DFT results

Calculations on a C atom (in C4H10Al; bonded to 2 H, C and Al; one of 2 alike) of reacted AlEt3 (split into C4H10Al (on O) and C2H5 (on Mo)) on 0.5 ML O(3-fold hollow)/Mo(110)-(2×1) (areal coverage of 0.89 per square nanometer) with r²SCAN ΔSCF on r²SCAN+rVV10 geometries (remark: its lab check passed, but had no case like this; other products may be lower) yield a C 1s BE (vs. E_F, one-point calibration to experiment) of 283.16 eV.
Calculations on a C atom (bonded to 3 H and Si; one of 3 alike) of intact adsorbed SiMe3(OMe) on Ru(0001) (clean surface) (areal coverage of 0.99 per square nanometer) with RPBE ΔSCF on r²SCAN+rVV10 geometries (remark: its lab check passed, but had no case like this; the hole is probably overscreened in this small cell; a charge-transfer final state, so the main line may lie higher) yield a C 1s BE (vs. E_F, one-point calibration to experiment) of 285.09 eV.
With r²SCAN ΔSCF on r²SCAN+rVV10 geometries, we obtain for a C atom (in C4H10AlO; bonded to 3 H and C; one of 2 alike) of reacted AlMe2(OiPr) (split into C4H10AlO (on Al and Ru) and CH3 (on Ru)) on clean RuAl(110) (areal coverage of 1.00 per square nanometer) (remark: its lab check passed, but had no case like this; other products may be lower) a C 1s BE (vs. E_F, one-point calibration to experiment) of 284.69 eV.
Calculations on a C atom (bonded to 3 H and C) of intact adsorbed HexSH on dried amorphous SiO2, with strained, exposed Si and 1.4 free OH per nm² (coverage 0.69 per nm²) with HSE06 ΔSCF on r²SCAN+rVV10 geometries (remark: its lab check passed, but had no case like this; one small patch, and a learned potential made the glass; the surface is metastable, as it has a lower form) yield a binding energy E_b of the carbon 1s level with respect to the vacuum level of the surface without adsorbates (calibrated to one measured line) of 289.90 eV.
Calculations on a C atom (bonded to 3 H and N; one of 3 alike) of intact adsorbed NMe3 on bare Ir(111) (coverage 0.98 per nm²) with PBEsol ΔSCF on r²SCAN+rVV10 geometries (remark: its lab check passed, but had no case like this) yield a C 1s BE (vs. E_F, one-point calibration to experiment) of 285.17 eV.
With PBEsol ΔSCF on r²SCAN+rVV10 geometries, we obtain for a C atom (in C5H7O2; bonded to 3 H and C; one of 2 alike) of reacted acetylacetone (enol) (split into C5H7O2 (on N and Si) and H (on N)) on bare (0001) face of beta-Si3N4 (areal coverage of 0.67 per square nanometer) (remark: its lab check passed, but had no case like this; the surface is metastable, as it has a lower form; other products may be lower) a binding energy E_b of the carbon 1s level with respect to the vacuum level of the surface without adsorbates (calibrated to one measured line) of 290.11 eV.
With PBEsol ΔSCF on r²SCAN+rVV10 geometries, we obtain for a surface C atom (bonded to 3 H, and to B of the adsorbate; 2.7 Å above the adsorbate-free surface's top heavy atom) beside reacted BF3 (split into CH3BF2 (with CH3 from the slab, with no bond to the surface) and F (on Si)) on Si(111) surface with each topmost Si atom capped by one CH3 (areal coverage of 0.87 per square nanometer) (remark: its lab check passed, but had no case like this; other products may be lower) a binding energy E_b of the carbon 1s level with respect to the vacuum level of the surface without adsorbates (calibrated to one measured line) of 289.31 eV.
With r²SCAN ΔSCF on r²SCAN+rVV10 geometries, we obtain for a C atom (bonded to 3 H and N; one of 2 alike) of intact adsorbed SiMe3(NMe2) on bare, unpassivated (0001) surface of the α polymorph of Al2O3 (areal coverage of 0.73 per square nanometer) (remark: its lab check passed, but had no case like this) a binding energy E_b of the carbon 1s level with respect to the vacuum level of the surface without adsorbates (calibrated to one measured line) of 291.05 eV.
With r²SCAN ΔSCF on r²SCAN+rVV10 geometries, we obtain for a C atom (bonded to 3 H and Si; one of 3 alike) of intact adsorbed SiMe3Cl on Co(0001) (clean surface) (areal coverage of 1.19 per square nanometer) (remark: its lab check passed, but had no case like this; at best metastable, as a reacted form is lower; the hole is probably overscreened in this small cell) a C 1s BE (vs. E_F, one-point calibration to experiment) of 284.28 eV.
With PBEsol ΔSCF on r²SCAN+rVV10 geometries, we obtain for a C atom (bonded to H, O and C, and to O of the surface) of intact adsorbed butanal on (-111)-oriented monoclinic HfO2 after surface hydroxylation (2.3 × 10¹⁴ terminal and 2.3 × 10¹⁴ bridging OH groups/cm²) (areal coverage of 0.76 per square nanometer) (remark: its lab check passed, but had no case like this; a bond of the surface opens) a binding energy E_b of the carbon 1s level with respect to the vacuum level of the surface without adsorbates (calibrated to one measured line) of 292.21 eV.
Calculations on a C atom (in C2H5O3Zn; bonded to 2 H, O and C) of the adsorbed product of the step O-ZnEt* + O3 → O-Zn(CH2CH2-OOOH)* (earlier: ZnEt2 binds at O-H and loses Et as C2H6) on hydroxylated wurtzite ZnO(0001), with 5.6 bridging OH per nm² (coverage 0.92 per nm²) with HSE06 ΔSCF on r²SCAN+rVV10 geometries (remark: its lab check passed, but had no case like this; the slab has an unscreened polarization field; the slab's own field lowers the top's lines by roughly 0.2 eV against the substrate's; the product may have lower forms) yield a binding energy E_b of the carbon 1s level with respect to the vacuum level of the surface without adsorbates (calibrated to one measured line) of 289.84 eV.
Calculations on a C atom (bonded to H and 2 C; one of 4 alike) of intact adsorbed benzotriazole on clean C54-TiSi2(001) (areal coverage of 0.64 per square nanometer) with PBEsol ΔSCF on r²SCAN+rVV10 geometries (remark: its lab check passed, but had no case like this; the thin slab distorts; the surface is metastable, as it has a lower form) yield a C 1s BE (vs. E_F, one-point calibration to experiment) of 284.83 eV.
With RPBE ΔSCF on r²SCAN+rVV10 geometries, we obtain for a C atom (bonded to 3 H and Al; one of 2 alike) of intact adsorbed AlMe2(OiPr) on bare CoSi2(111), ending in a Si-Co-Si trilayer (coverage 0.91 per nm²) (remark: its lab check passed, but had no case like this; at best metastable, as a reacted form is lower) a C 1s BE (vs. E_F, one-point calibration to experiment) of 282.77 eV.
Calculations on a C atom (bonded to 2 H, N and C; one of 6 alike) of gaseous tris(diethylamido)gallium (Ga(NEt2)3) (isolated, in vacuum) with RPBE ΔSCF on r²SCAN+rVV10 geometries (remark: its lab check passed, but lacked some of these elements) yield a C 1s binding energy (referenced to the vacuum level, calibrated to one measured line) of 290.78 eV and a C 1s core-level shift with respect to C bound to 4 H atoms in gaseous CH4 of -0.06 eV.